Calculated properties

formula; case; functional; density of states N(E) averaged over approximately EF ± 0.4 eV [states/eV per atom]
niobium indium carbide MAX phase; neutral vacant Nb site (VNb), simulation box of 32 atoms; r2SCAN meta-GGA; 0.437